Calculated properties

r²SCAN run on N at the Σ7 (321) symmetric tilt boundary with a [1̄11] tilt axis in fcc iridium, 1.21 solute atoms/nm² (remark: this method missed its lab check) finished: segregation energy at the most stable site, relative to the most stable site in bulk Ir (negative = bound) = -1.08 eV
PBEsol run on F diffusion along the coherent interface of Ir(111) with Ru(0001), CSL-type match of 1:1 surface cells, in-plane rotation 0°, Ru strain 0.5% and 0.5% (remark: the same calculation in r2SCAN missed its lab check; an idealized interface) finished: E_seg relative to the most stable bulk Ir site (negative = bound) = -0.30 eV